Calculated properties

Compound; Case; Functional; Remark; Electric quadrupole coupling constant C_Q of the O-17 nucleus [MHz]; Quadrupolar asymmetry parameter η_Q
InGaZnO4 (amorphous, low density, 5.24 g/cm³); O atom (bonded to 1 In, 1 Ga and 1 Zn at 1.82 to 2.06 Å), melt-quench model no. 1, without defects; r2SCAN meta-GGA; "such values missed their lab check; a learned potential made the glass"; 5.42; 0.61